First-principles data

monoclinic ZnGaInO4 [P2/m], N interstitial, ordered-cation model, N↑ − N↓ equivalent to 0 μB at q = +3 and 1 μB at q = +2 by HISS (remark: an unsure charge correction; such values missed their lab check) -> vertical emission energy if radiative (electron capture at charge +3) 1.05 eV, vertical photoionization energy (hole release from charge +3) 2.99 eV
Si, Pt–Na complex (Pt_Si–Na_i), M_tot = 0 μ_B at q = +1, M_tot = 1 μ_B at q = 0 by HISS (remark: the spin is unsure; such values missed their lab check) -> vertical emission energy if radiative (electron capture at charge +1) 0.60 eV, vertical photoionization energy (electron release from charge 0) 0.95 eV, vertical emission energy if radiative (hole capture at charge 0) 0.47 eV, vertical photoionization energy (hole release from charge +1) 0.82 eV
GaAs, Pt substituting for Ga, M_tot = 0 μ_B at q = -1, M_tot = 1 μ_B at q = -2 by HISS (remark: the spin is unsure; a lower electronic state was found; such values missed their lab check) -> vertical emission energy if radiative (electron capture at charge -1) 0.21 eV, vertical photoionization energy (electron release from charge -2) 0.70 eV, vertical emission energy if radiative (hole capture at charge -2) 1.01 eV, vertical photoionization energy (hole release from charge -1) 1.51 eV
monoclinic HfO2 [P21/c], C on O's site, on the O site with 3 Hf neighbours at a mean 2.08 Å, net spin 0 μB at charge +4 and 1 μB at charge +3, in a metastable form at charge +3 by DD-r2SCAN (remark: it has rearranged away from the named sites; such values missed their lab check) -> vertical emission energy if radiative (electron capture at charge +4) 2.02 eV, vertical photoionization energy (electron release from charge +3) 4.85 eV
4H-SiC, carbon–silicon divacancy (v_C–v_Si), Si on h and C on k, m = 2 μB at charge 0, m = 1 μB at charge -1, q = -1 in a metastable configuration by HISS (remark: the spin is unsure; such values missed their lab check) -> vertical emission energy if radiative (electron capture at charge 0) 0.89 eV, vertical photoionization energy (electron release from charge -1) 1.72 eV, vertical emission energy if radiative (hole capture at charge -1) 1.96 eV, vertical photoionization energy (hole release from charge 0) 2.79 eV
GaN, Ir substituting for Ga, M_tot = 2 μ_B at q = 0, M_tot = 3 μ_B at q = -1 by HISS (remark: such values missed their lab check) -> vertical emission energy if radiative (electron capture at charge 0) 0.51 eV, vertical photoionization energy (electron release from charge -1) 1.96 eV, vertical emission energy if radiative (hole capture at charge -1) 2.10 eV, vertical photoionization energy (hole release from charge 0) 3.55 eV
β-Si3N4 [P63/m], Cd substituting for Si, M_tot = 1 μ_B at q = -1, M_tot = 0 μ_B at q = -2 by DFT (r2SCAN) (remark: such energies were too low in their lab check) -> vertical emission energy if radiative (electron capture at charge -1) 3.31 eV, vertical photoionization energy (hole release from charge -1) 1.67 eV
diamond-cubic Ge [Fd-3m], Ti on Ge's site, net spin 0 μB at charge 0 and 1 μB at charge -1 by HISS (remark: such values missed their lab check) -> vertical emission energy if radiative (electron capture at charge 0) 0.72 eV, vertical photoionization energy (electron release from charge -1) 0.80 eV, vertical emission energy if radiative (hole capture at charge -1) 0.27 eV, vertical photoionization energy (hole release from charge 0) 0.35 eV
hexagonal La2O3 [P-3m1], Zr on La's site, net spin 1 μB at charge 0 and 0 μB at charge -1 by DD-r2SCAN (remark: the host also self-traps holes; such values missed their lab check) -> vertical emission energy if radiative (hole capture at charge -1) 4.47 eV
low quartz (SiO2), P–vacancy complex (P_Si–v_O), total magnetic moment 0 μB for q = +3 and 1 μB for q = +2, metastable configuration at q = +2 by DFT (r2SCAN) (remark: it has rearranged away from the named sites; the pair isn't bound at some charges; an unsure charge correction; such energies were too low in their lab check) -> vertical emission energy if radiative (electron capture at charge +3) 2.10 eV, vertical photoionization energy (electron release from charge +2) 6.30 eV, vertical emission energy if radiative (hole capture at charge +2) 0.31 eV, vertical photoionization energy (hole release from charge +3) 4.50 eV
monoclinic ZrO2, Te substituting for O, O site in a shell of 3 Zr, mean radius 2.09 Å, charge states +1 and 0 with net moments of 1 μB and 0 μB respectively by DFT (r2SCAN) (remark: it has rearranged away from the named sites; one charge is never the lowest (negative U); such energies were too low in their lab check) -> vertical emission energy if radiative (electron capture at charge +1) 1.17 eV, vertical photoionization energy (electron release from charge 0) 3.05 eV
β-Ga2O3, As substituting for O, O site with Ga coordination number 3 and average bond distance 1.87 Å, supercell moment 0 μB for charge +1, 1 μB for charge 0, metastable atomic arrangement for charge 0 by HISS (remark: one charge is never the lowest (negative U); the host also self-traps holes; such values missed their lab check) -> vertical emission energy if radiative (hole capture at charge 0) 2.40 eV
AlN, Ni substituting for Al, M_tot = 3 μ_B at q = 0, M_tot = 2 μ_B at q = -1 by DD-r2SCAN (remark: such values missed their lab check) -> vertical emission energy if radiative (electron capture at charge 0) 3.39 eV, vertical photoionization energy (electron release from charge -1) 4.85 eV, vertical emission energy if radiative (hole capture at charge -1) 1.79 eV, vertical photoionization energy (hole release from charge 0) 3.26 eV